Simulation summary

[r2SCAN+rVV10] O4SnTi (P-421m), (100) face: specific surface energy = 1.39 J/m²
[the study of a defect in HSE06 (with r2SCAN+rVV10's lattice and size correction)] V2O5 (vanadia) (Pnma), Mo replacing vanadium (Mo_V): deepest defect transition level measured from the nearer of the VBM and CBM (HSE06) = 1.15 eV, dopant donor level below the CBM (HSE06) = 1.15 eV
[DFT-r2SCAN] AgAu4Sn (C2/m): calculated bandgap energy = 0.00 eV
[DFT-r2SCAN] HgMg2Te3 (Cc): formation energy E_f of the most favorable swap defect between two different elements = -0.02 eV
[DFT-r2SCAN] O14Ti11 (C2/m): cell volume per atom = 10.0 Å³/atom
[DFT-r2SCAN] Fe4Si7Zr4 (I4/mmm): density = 6.06 g/cm³, decomposition energy (negative if stable) = -15 meV per atom, Fermi-level density of states = 0.38 per eV per atom
[DFT-r2SCAN] C27GeSi26 (F-43m), (110) face: ionisation energy = 5.59 eV
[DFT-HSE06] In4S5Se (Pmmn): calculated minimum direct energy gap = 1.27 eV, calculated band gap including spin-orbit coupling = 1.26 eV
[DFT-r2SCAN] Hf8Sn7GeO32 (Fmmm), (001) surface: specific surface energy = 1.45 J/m²
[DFT-r2SCAN] La4PtCu3 (Pm): shear modulus μ = 14 GPa, elastic modulus (E) = 38 GPa
[DFT-r2SCAN] β-NaFeO2-type cadmium germanium nitride: Wulff shape flatness = 1.13, weighted surface energy of the Wulff shape = 1.677 J/m²
[an optimally tuned hybrid with spin-orbit coupling] HgMgP4Sn2 (I-4): calculated bandgap energy = 1.30 eV
[r2SCAN+U, scaled to measurement] AlCaFO4Si (C2/c): r²SCAN+U emission energy Eem of Mn²⁺ = 1.97 eV
[r2SCAN+U] orthorhombic lanthanum iron oxide (Pnma): density = 6.60 g/cm³, decomposition energy (negative if stable) = -80 meV per atom; vs lab value: density 6.705 g/cm³ (orthorhombic perovskite, Pbnm, powder, XRD Rietveld refinement)
[DFT-r2SCAN] V5GaC2 (Immm), (013) surface: specific surface energy = 2.64 J/m²
[r2SCAN+U+rVV10] Cu2Mg(PO4)2 (P1): largest local moment = 0.76 Bohr magnetons, μ0M = 0.00 T, energy advantage of parallel spin alignment over the best alternative arrangement = -4 meV per magnetic atom
[DFT-r2SCAN] In3Te2 (R-3m), (0001) face: workfunction = 4.21 eV
[DFT-r2SCAN] Hf5N3Zr (C2/m) (remark: 51% if the elements aren't told apart): fraction of the Wulff shape covered by the predominant {hkl} family = 25 %
[DFT-r2SCAN] AgBiCl4 (P2/c), neutral Bi vacancy (V_Bi): net magnetic moment of the vacancy supercell relative to the pristine supercell = 1.06 Bohr magnetons
[DFT-r2SCAN] CdZn15Be16Te32 (I-4m2), (111) surface: specific surface energy = 0.35 J/m²
[G₀W₀@r2SCAN] orthorhombic lanthanum indium oxide (Pnma): calculated smallest vertical QP gap minus fundamental QP gap (G₀W₀ without e–h interaction) = 0.00 eV
[DFT-PBEsol] tetragonal PbTiO3 (P4mm): incompressibility = 72 GPa; vs lab value: bulk modulus 85.7 GPa (tetragonal perovskite, X-ray diffraction)
[DFT-r2SCAN] C3Hf4 (R-3m): heat of formation = -0.95 eV per atom
[r2SCAN+rVV10] SbSe2 (C2/m): heat of formation = -0.22 eV per atom
[r2SCAN+rVV10] Ge2O6Ti (P42/mnm), (101) face: specific surface energy = 1.28 J/m²
[DFT-r2SCAN] Co4FeNi8 (C2/m), (205) face: specific surface energy = 2.52 J/m²
[G₀W₀@r2SCAN] β-bismuth trioxide, start: r²SCAN: lowest direct QP gap from one-shot GW starting from r2SCAN = 3.16 eV, energy of the minimum direct gap above Eg in r²SCAN-based G₀W₀ = 0.00 eV; vs lab value: band gap 2.58 eV (β, tetragonal)
[r2SCAN+D4] BiGaSe3 (Ama2): cell volume per atom = 29.2 Å³/atom
[DFT-r2SCAN] LiHoW2O8 (P2/c): cell volume per atom = 12.1 Å³/atom
[RPBE] IrRu (P-6m2), (0001) face (remark: on the Ru side of (0001), next to Ru): RPBE energy barrier for N2 dissociation from the molecularly adsorbed state = 1.88 eV, Ea(N2(g) dissociative adsorption, RPBE) = 1.50 eV, RPBE dissociative adsorption energy of N2 (adjacent fragments) = 0.44 eV, RPBE energy of the N2 dissociation transition state relative to the gas-phase molecule and clean surface = 1.5 eV
[r2SCAN+rVV10] CsVOF3 (Pbam): net magnetic moment μ = 0.00 μ_B/atom
[DFT-r2SCAN] N8Zr7 (P-1): incompressibility = 234 GPa